Calculated properties

According to WC, Zr2HfC (P6_3/mmc) has a DOS within ~0.2 eV of EF of 0.526 states/eV per atom.

According to PBE, TaVMoP3 (P-6) has a volume per atom of 14.6 Å3/atom.

At the GFN1-xTB (tight binding) level, zinc-blende SiGe (-1.6% biaxial strain in the (001) plane) shows a frequency of the lowest Γ-point optical mode (negative values denote imaginary frequencies) of 341.4 cm^-1.

According to PBEsol, cubic magnesium silicide has a cell parameter a of 6.324 Å, a D_calc of 2.014 g cm⁻³, an average nearest-neighbor distance of 2.738 Å, a shortest Mg nearest-neighbour distance of 2.738 Å and a longest Mg–X distance (X = first-shell neighbor) of 2.738 Å. When it is measured, a = 6.39 Å (fluorite, X-ray powder diffraction) and the density is 1.94 g/cm³ (fluorite, 293 K).